Computed values

We ran r2SCAN meta-GGA on ScMgRhIr in F-43m and found that its compression modulus is 155 GPa.

When SnZn3Ag12 in P4/mmm, no. 123 is calculated with r2SCAN meta-GGA, the compression modulus is 100 GPa.

We ran r2SCAN meta-GGA on ZnPtSr2 in P2_1/m, no. 11 and found that its compression modulus is 38 GPa.

When YLa6Se8 in Fm-3m, no. 225 is calculated with r2SCAN+rVV10, the compression modulus is 65 GPa.

When Hf4BN2 in Cmcm is calculated with r2SCAN meta-GGA, the compression modulus is 219 GPa.

We ran r2SCAN+rVV10 on AlCuSr2 in R3m, no. 160 and found that its compression modulus is 22 GPa.

We ran r2SCAN meta-GGA on Ru2Gd5O12 in C2/m, no. 12 and found that its compression modulus is 162 GPa.

We ran r2SCAN meta-GGA on hexagonal NiMnGe in P6_3/mmc, no. 194 and found that its compression modulus is 138 GPa.

We ran r2SCAN meta-GGA on Rh8Cr in I4/mmm, no. 139 and found that its compression modulus is 251 GPa.

We ran r2SCAN meta-GGA on La3N2S in P-3m1, no. 164 and found that its compression modulus is 110 GPa.

We ran r2SCAN meta-GGA on Al4TaSc in F-43m, no. 216 and found that its compression modulus is 127 GPa.

When Rh3Co3Mo2 in Pm, no. 6 is calculated with r2SCAN meta-GGA, the compression modulus is 249 GPa.

When AlZnCuMg3Y3 in P-6, no. 174 is calculated with r2SCAN meta-GGA, the compression modulus is 61 GPa.

When SnPtSr2O6 in P2_1/c, no. 14 is calculated with r2SCAN meta-GGA, the compression modulus is 169 GPa.

We ran r2SCAN meta-GGA on Al2Y3Si2 in Immm, no. 71 and found that its compression modulus is 83 GPa.

We ran r2SCAN meta-GGA on alpha-silver(II) sulphate in C2/c, no. 15 and found that its compression modulus is 35 GPa.

When MgSi in Cmcm, no. 63 is calculated with r2SCAN meta-GGA, the compression modulus is 68 GPa.

When C16H10AgClN4O6 in P-1, no. 2 is calculated with r2SCAN+rVV10, the compression modulus is 20 GPa.

When MoBa2O3F4 in Cc, no. 9 is calculated with r2SCAN meta-GGA, the compression modulus is 64 GPa.

When C14H6K2O18Tb2 in P-1, no. 2 is calculated with r2SCAN+rVV10, the compression modulus is 36 GPa.

When CrMoP2 in P6_3/mmc, no. 194 is calculated with r2SCAN meta-GGA, the compression modulus is 137 GPa.

We ran r2SCAN+rVV10 on C7H12O2 in P2_1, no. 4 and found that its compression modulus is 12 GPa.

We ran r2SCAN meta-GGA on ScYO2Te in P2_1/m, no. 11 and found that its compression modulus is 91 GPa.

We ran r2SCAN meta-GGA on RbGaSi3O8 in P-1 and found that its compression modulus is 56 GPa.

We ran r2SCAN meta-GGA on HfInCuSe3 in Cmcm, no. 63 and found that its compression modulus is 39 GPa.

We ran r2SCAN meta-GGA on In2La6N in Fm-3m, no. 225 and found that its compression modulus is 42 GPa.

We ran r2SCAN meta-GGA on ZrTiN2 in R-3m and found that its compression modulus is 270 GPa.

When La6GeTe5 in C2/m, no. 12 is calculated with r2SCAN+rVV10, the compression modulus is 59 GPa.

When SrRhCu2Ga4 in R-3m is calculated with r2SCAN meta-GGA, the compression modulus is 82 GPa.

When Ga3Ti7 in C2/m, no. 12 is calculated with r2SCAN meta-GGA, the compression modulus is 110 GPa.

When Ni3Nb2Si in R-3m, no. 166 is calculated with r2SCAN meta-GGA, the compression modulus is 224 GPa.

We ran r2SCAN meta-GGA on AlGa2CuIr2Ti3 in Amm2, no. 38 and found that its compression modulus is 179 GPa.